Q: What does optB86b-vdW give for the 2D heterojunction of monolayer SnSe2 and polar α-In2Se3-structured monolayer Al2Se3 (commensurate 1×1/1×1 heterobilayer, strain applied to the polar layer, whose dipole points at SnSe2 on its 4-fold coordinated face) (remark: not checked against measurements; rough, as the gap is nearly or fully closed)?
A: The electrostatic potential step (vacuum above minus below) is 1.346 V.